Computed values

## BaGa2Au3 (P-3m1)
LDA results
remark: doubtful: the cell and its end members may not have kept one structure
energy of mixing from BaGa5 and BaAu5 in the P6/mmm structure: -221.1 meV/atom